Simulation summary

compound	symmetry	system	method	result
KCuTiN2	No. 115	(001) plane strained biaxially by +0.5%	PET-OMAD-S (machine-learned potential)	lowest optical phonon at the zone centre (negative if imaginary) 84.03 cm⁻¹
Al3PNSb	No. 156	-	PBE	lowest optical phonon at the zone centre (negative if imaginary) 56.48 cm⁻¹
HfGeO4	P-421m	-	PBEsol	lowest optical phonon at the zone centre (negative if imaginary) 91.22 cm⁻¹; mean electronic relative permittivity 4.715; long-wavelength refractive index (mean over directions) 2.171; birefringence (extraordinary less ordinary index) 0.117
GaB6P7	No. 160	-	MACE-MPA-0 (machine-learned potential)	lowest optical phonon at the zone centre (negative if imaginary) 65.81 cm⁻¹
WTiSi2	No. 187	-	PBE	lowest optical phonon at the zone centre (negative if imaginary) 158.7 cm⁻¹
ordered Hf0.5Zr0.5SSe	No. 5	-	PET-OMat-S (machine-learned potential)	lowest optical phonon at the zone centre (negative if imaginary) 40.51 cm⁻¹
ordered Mg0.5Cd0.5Se0.75Te0.25	No. 156	+3.6% equibiaxial strain in (0001), other strain components zero	SevenNet-0+D3(BJ) (machine-learned potential)	lowest optical phonon at the zone centre (negative if imaginary) 30.63 cm⁻¹
Cd2InAsO2	No. 139	-	MACE-MPA-0 (machine-learned potential)	lowest optical phonon at the zone centre (negative if imaginary) -71.47 cm⁻¹